First-principles data

PdSnS [P213], neutral S-on-Pd antisite, 24-atom cell, from the pure elements by SOGGA → ΔE_f 1.3 eV
PbPo [Fm-3m], neutral H interstitial, 32-atom cell, Po-rich by hybrid DFT (HSE06) (remark: doubtful: it includes the strain energy of another functional's geometry) → ΔE_f 1.9 eV
tetragonal CuHg2GaSe4 [I-42m], neutral selenium vacancy defect, 32-atom cell, from the pure elements by DFT (LDA) (remark: doubtful: it includes the strain energy of another functional's geometry) → ΔE_f 2.8 eV
orthorhombic Ag6Cu5Al [Amm2], neutral copper vacancy defect (next to 7 Ag and 5 Cu), 36-atom cell, from the pure elements by DFT (PBEsol) → ΔE_f 0.8 eV
tetragonal LaIrAl6 [P4/mmm], neutral aluminum self-interstitial, 32-atom cell, from the pure elements by SevenNet-l3i5 (machine-learned potential) → ΔE_f -0.3 eV
Ti6Ga2O [Fm-3m], neutral O vacancy, 36-atom cell, from the pure elements by r2SCAN+D3(BJ) → ΔE_f 6.2 eV
trigonal HfZr3Sb2P2 [P3m1], neutral hafnium-on-antimony antisite defect (next to 3 Hf and 3 Zr), 32-atom cell, from the pure elements by rev-vdW-DF2 (remark: doubtful: it includes the strain energy of another functional's geometry) → ΔE_f 4.3 eV
Zr6CO [R32], neutral C interstitial, 32-atom cell, from the pure elements by DFT (r2SCAN) → ΔE_f -1.7 eV
Y2ScAs2 [P4/mbm], neutral Sc vacancy, 30-atom cell, from the pure elements by r2SCAN+SOC (remark: doubtful: it includes the strain energy of another functional's geometry) → ΔE_f 1.8 eV
triclinic InSb3S2Te4 [P1], neutral tellurium vacancy defect (next to 1 S, 3 Sb and 2 Te), 30-atom cell, from the pure elements by rVV10 → ΔE_f 1.1 eV
hexagonal Ca2Cu2PAs [P-6m2], neutral phosphorus vacancy defect, 24-atom cell, from the pure elements by r2SCAN+D3(BJ) (remark: doubtful: it includes the strain energy of another functional's geometry) → ΔE_f 4.4 eV
tetragonal Au7GaSn2Sb2 [I4/mmm], neutral tin-on-gold antisite defect (6-fold site), 24-atom cell, from the pure elements by SOGGA (remark: doubtful: it includes the strain energy of another functional's geometry) → ΔE_f 0.2 eV
orthorhombic SrLa5In6 [Immm], neutral lanthanum-on-indium antisite defect (next to 6 In, 6 La and 2 Sr), 24-atom cell, from the pure elements by PET-OMat-S (machine-learned potential) → ΔE_f 1.3 eV
tetragonal Ni5GaSe8 [I-4m2], neutral selenium vacancy defect (next to 4 Ni), 28-atom cell, from the pure elements by hybrid DFT (HSE06) (remark: doubtful: it includes the strain energy of another functional's geometry) → ΔE_f 0.8 eV
monoclinic YWO4 [C2/c], neutral tungsten vacancy defect, 24-atom cell, from the pure elements by BLYP (remark: doubtful: it includes the strain energy of another functional's geometry) → ΔE_f 5.0 eV
trigonal ScCu8Sn3 [P3m1], neutral hydrogen interstitial defect, 36-atom cell, from the pure elements by DFT (PBEsol) → ΔE_f 0.0 eV